{"compound": "vapor-phase elimination of atomic H from AlH2(NH3) to give AlH(NH3)", "method": "B2GP-PLYP-D3(BJ)//ωB97X-D3(BJ)", "remark": "not checked against measurements", "BDE(0 K) [eV]": 2.50}
{"compound": "gas-phase dissociation toluene → Ph + CH3", "method": "ωB97M-V//ωB97X-D3(BJ)", "remark": "not checked against measurements", "BDE(0 K) [eV]": 4.42}
{"compound": "vapor-phase elimination of atomic Cl from GeCl2Br2 to give GeClBr2", "method": "r2SCAN-D4//ωB97X-D3(BJ)", "remark": "not checked against measurements", "BDE(0 K) [eV]": 3.59}
{"compound": "gas-phase dissociation IrCp(CO)(py) → IrCp(py) + CO", "system": "py: pyridine", "method": "r2SCAN-D4//ωB97X-D3(BJ)", "remark": "not checked against measurements", "BDE(0 K) [eV]": 1.63}
{"compound": "gas-phase dissociation Si(NMe2)3(OEt) → Si(NMe2)3 + OEt", "method": "r2SCAN-D4//ωB97X-D3(BJ)", "remark": "not checked against measurements; a structure keeps a stray imaginary mode", "BDE(0 K) [eV]": 4.78}
{"compound": "the gas-phase dissociation SiMe3(NH2) → SiMe2(NH2) + CH3", "method": "B2GP-PLYP-D3(BJ)//ωB97X-D3(BJ)", "remark": "not checked against measurements", "BDE(0 K) [eV]": 3.80}
{"compound": "gas-phase dissociation SnH3(NMe2) → SnH3 + NMe2", "method": "PBE0-D3(BJ)//ωB97X-D3(BJ)", "remark": "not checked against measurements", "BDE(0 K) [eV]": 2.40}
{"compound": "vapor-phase elimination of atomic Cl from SiFCl3 to give SiFCl2", "method": "CCSD(T)//ωB97X-D3(BJ)", "remark": "not checked against measurements", "BDE(0 K) [eV]": 4.82}
{"compound": "vapor-phase elimination of atomic Cl from GeCl3(OAc) to give GeCl2(OAc)", "method": "ωB97M-V//ωB97X-D3(BJ)", "remark": "not checked against measurements", "BDE(0 K) [eV]": 3.76}
{"compound": "vapor-phase elimination of atomic N from H2CN to give CH2", "system": "parent molecule: methaniminyl radical", "method": "PBE0-D3(BJ)//ωB97X-D3(BJ)", "remark": "not checked against measurements", "BDE(0 K) [eV]": 6.43}
{"compound": "gas-phase dissociation GeCl(NMe2) → Ge(NMe2) + Cl", "method": "B2GP-PLYP-D3(BJ)//ωB97X-D3(BJ)", "remark": "not checked against measurements", "BDE(0 K) [eV]": 4.17}
{"compound": "gas-phase dissociation SnMe3Ph → SnMe2Ph + CH3", "method": "r2SCAN-D4//ωB97X-D3(BJ)", "remark": "not checked against measurements", "BDE(0 K) [eV]": 2.65}
{"compound": "cleavage of the WCl–NH2 bond in gas-phase WCl(NH2)", "method": "r2SCAN-D4//ωB97X-D3(BJ)", "remark": "not checked against measurements; a ground state's spin is unsure", "BDE(0 K) [eV]": 4.08}
{"compound": "gas-phase dissociation IrMe(CO)4 → IrMe(CO)3 + CO", "method": "ωB97M-V//ωB97X-D3(BJ)", "remark": "not checked against measurements", "BDE(0 K) [eV]": 0.83}
{"compound": "vapor-phase elimination of atomic Br from TiBr4 to give TiBr3", "method": "PBE0-D3(BJ)//ωB97X-D3(BJ)", "remark": "not checked against measurements", "BDE(0 K) [eV]": 3.15}
{"compound": "cleavage of the CF3CO–OH bond in gas-phase CF3COOH", "system": "parent molecule: trifluoroacetic acid", "method": "CCSD(T)//ωB97X-D3(BJ)", "remark": "not checked against measurements", "BDE(0 K) [eV]": 4.64}
{"compound": "vapor-phase elimination of atomic O from MoO2(NH2) to give MoO(NH2)", "method": "B2GP-PLYP-D3(BJ)//ωB97X-D3(BJ)", "remark": "not checked against measurements", "BDE(0 K) [eV]": 6.80}
{"compound": "gas-phase dissociation SiMe3Et → SiMe2Et + CH3", "method": "r2SCAN-D4//ωB97X-D3(BJ)", "remark": "not checked against measurements", "BDE(0 K) [eV]": 3.62}
{"compound": "gas-phase dissociation TiCl(OMe)3 → Ti(OMe)3 + Cl", "method": "ωB97M-V//ωB97X-D3(BJ)", "remark": "not checked against measurements", "BDE(0 K) [eV]": 4.16}
{"compound": "gas-phase dissociation Zr(NH2)(NMe2)2 → Zr(NMe2)2 + NH2", "method": "r2SCAN-D4//ωB97X-D3(BJ)", "remark": "not checked against measurements; a ground state's spin is unsure", "BDE(0 K) [eV]": 4.31}
{"compound": "vapor-phase elimination of atomic H from SiH2(AsH3) to give SiH(AsH3)", "method": "PBE0-D3(BJ)//ωB97X-D3(BJ)", "remark": "not checked against measurements", "BDE(0 K) [eV]": 3.07}
{"compound": "cleavage of the CoF2–NH2 bond in gas-phase CoF2(NH2)", "method": "r2SCAN-D4//ωB97X-D3(BJ)", "remark": "not checked against measurements", "BDE(0 K) [eV]": 2.15}
{"compound": "cleavage of the Sc(SiH3)2–SiH3 bond in gas-phase Sc(SiH3)3", "method": "CCSD(T)//ωB97X-D3(BJ)", "remark": "not checked against measurements", "BDE(0 K) [eV]": 2.41}
{"compound": "cleavage of the Co(SiCl3)(CO)3–CO bond in gas-phase Co(SiCl3)(CO)4", "method": "B2GP-PLYP-D3(BJ)//ωB97X-D3(BJ)", "remark": "not checked against measurements", "BDE(0 K) [eV]": 2.19}